Q: What does GGA-PBEsol give for rhombohedral InF3 (R-3c) (-1.5% biaxial strain in the (0001) plane)?
A: The a is 5.265 Å and the c is 14.68 Å.
Measurements on unstrained InF3 (VF3 type, R-3c) find a = 5.419, c = 14.43 Å.

Q: What does r²SCAN give for a neutral Ru vacancy (site 2 of 2) in Mo3RuIrPt (Amm2) (36-atom cell)?
A: The density of states within about 0.4 eV of the Fermi energy is 0.841 states/eV per atom.

Task: estimate the DFT-LDA result for a neutral Si vacancy (5-fold site) in Ca2Pt7GaSi3 (I-4m2) (26-atom cell).
Answer: density of states within about 0.4 eV of the Fermi energy 0.395 states/eV per atom

Q: What does r2SCAN+rVV10 give for the (110) surface of TaMoNiAl (F-43m) (8.7 Å film)?
A: The work function is 4.53 eV.

Q: What does DFT-LDA give for hexagonal Ag3Pd2Mg3 (P-62m)?
A: The density of states within about 0.2 eV of the Fermi energy is 0.338 states/eV per atom.

Task: estimate the GGA-PBEsol result for Sb_Ta in orthorhombic WTaN2 (Cmc21) (1 in every 8 substituted).
Answer: density of states within about 0.4 eV of the Fermi energy 0.363 states/eV per atom

Task: estimate the r2SCAN+D4 result for F substituting for O (site 2 of 3) in Sr3Cu2O5 (Immm) (1 in 25) (remark: doubtful: it includes the strain energy of another functional's geometry).
Answer: substitution energy E_sub -1.74 eV

Q: What does r²SCAN give for tetragonal Ag5Hg4 (I4/mmm)?
A: The a is 9.073 Å, the c is 4.280 Å, the theoretical density is 12.65 g cm⁻³, the ⟨d_NN⟩ is 2.929 Å and the average nearest-neighbor distance around Ag (CN = 12) is 2.998 Å.

Q: What does PET-OMAD-S (machine-learned potential) give for tetragonal AuMgCa2 (P4/mmm)?
A: The bulk modulus K is 35 GPa.

Q: What does SOGGA give for monoclinic NiIr4 (C2/m)?
A: The total magnetic moment per atom is 0.02 Bohr magnetons per atom.

Task: estimate the optPBE-vdW result for hexagonal Zn6TaTi2(10-10) (P6/mmm) (18.9 Å thick layer).
Answer: work function 4.82 eV

Task: estimate the r²SCAN result for orthorhombic NiTaGe(100) (Pnma) (12.4 Å thick layer).
Answer: E_surf 2.83 J/m^2

Q: What does GGA-PBEsol give for orthorhombic GaPd2GdSi2 (Cmmm)?
A: The total magnetic moment per atom is 1.16 Bohr magnetons per atom.

Task: estimate the PET-OMat-S (machine-learned potential) result for tetragonal TaCaGe (P4/nmm).
Answer: volume per atom 22.4 Å3/atom

Task: estimate the HSE result for cubic W2VNb (F-43m).
Answer: density of states within about 0.4 eV of the Fermi energy 0.748 states/eV per atom

Q: What does PET-OMAD-S (machine-learned potential) give for Ta_Zr (next to 4 Hf, 4 Zn and 4 Zr) in tetragonal Zn3Zr4Hf (P4/mmm) (1 in every 16 substituted)?
A: The substitution energy E_sub is 0.53 eV.